At the rev-vdW-DF2 level, a (100) film of YPdBC (about 9 Å thick (on the ordered crystal's own axes)) shows an average DOS within approximately ±0.2 eV of the Fermi level of 0.238 states/eV per atom.
At the LAK level, Rh substituting for Zn in zinc-blende ZnS (F-43m) (12.5% Rh) shows a total spin magnetic moment of the cell of 3 μB and a largest single-site spin moment (m_max) of 1.870 μB.
According to HSE06, a neutral silver-on-zinc antisite in ZnAg2Cl4 (No. 82) (35-atom supercell, referenced to the pure elements) (remark: doubtful: it includes the strain energy of another functional's geometry) has a formation enthalpy of 3.73 eV.
At the r²SCAN level, a neutral Ti vacancy in TiCo2Pt (P4/mmm) (32-atom cell, from the pure elements) (remark: doubtful: the cells may be in different spin or electronic states, so their differences needn't come from the stated change) shows a formation enthalpy of 1.20 eV.
According to GGA-PBEsol, a neutral P-on-Ga antisite (next to 4 Sb) in In2Ga2PSb3 (Amm2) (32-atom cell, from the pure elements) has a formation enthalpy of 1.43 eV.
At the rVV10 level, GaGeTe3 (P-31m) shows an incompressibility of 27 GPa.
At the BEEF-vdW level, HfWTe3S (No. 8) (remark: doubtful: the cell and its end members may not have kept one structure) shows a mixing energy relative to WHfTe4 and WHfS4 in the Cm structure of 23.19 meV per atom.
According to r²SCAN, a Sn4Au4Cu3In(1 0 0) slab (No. 12) (film 13.2 angstroms in thickness) has a work function Φ of 4.51 eV.
According to GGA-PBEsol, InSc2N3 (No. 129) (remark: doubtful: the gap is so narrow that the bands may be crossed or inverted) has a calculated band gap of 0.14 eV.
According to r²SCAN, an Al4Ru5Mn(1 1 0) slab (No. 123) (film 4.2 angstroms in thickness) (remark: doubtful) has a net magnetization of 0.47 μB per atom.
At the MACE-MPA-0 (machine-learned potential) level, Al3CrLa2 (No. 194) shows an incompressibility of 65 GPa.
At the AM05 level, Ag substituting for Zr in Co2ZrSi2 (I4/mmm) (1 in 5) shows an average DOS within approximately ±0.4 eV of the Fermi level of 0.558 states/eV per atom.
At the GGA-PBEsol level, a (110) slab of Mo3TaTi2 (thickness ≈ 9 Å, W substituted for the outermost Ti) shows a mean nearest-neighbour distance of 2.637 Å, a thickness excluding van der Waals radii of 6.683 Å and a first-neighbor distance from a substitutional site to the film's host atoms of 2.583 Å.
According to r²SCAN, Sb substituting for Sn in Ni10Sn3 (P63/m) (1 in 6) has a substitution energy of 0.03 eV.
At the PET-OMat-S+D3(BJ) (machine-learned potential) level, an AlGa2InP4(11-20) slab (No. 156) (film 9.8 angstroms in thickness) shows a γ_surf of 0.86 J m-2.
At the rSCAN level, the neutral hydrogen interstitial in Al3PO7 (No. 160) (33-atom supercell, referenced to the pure elements) (remark: doubtful: it includes the strain energy of another functional's geometry) shows a formation enthalpy of 4.76 eV.